## trigonal Mg2HgSeTe2 (space group P3m1, #156)
PBEsol results
mass per unit volume: 5.160 g/cm3
average distance from each atom to its closest neighbor: 2.691 angstrom
length of lattice vector a: 4.473 angstrom
lattice parameter c: 10.84 angstrom
average distance from the Mg site to its 4 nearest neighbors: 2.704 angstrom

## alpha-quartz GeO2
PBE results
bulk elastic modulus: 38 GPa
experiment: bulk modulus 30.5 GPa (quartz)